C₁₀H₂₈Cl₄P₄Si (P1̄, No. 2) by r²SCAN+rVV10 -> pressure derivative of the band gap 34.6 meV/GPa, computed band gap volume deformation potential -0.37 eV, computed dE_g^dir/d ln V -0.61 eV, bulk modulus under hydrostatic loading 10.7 GPa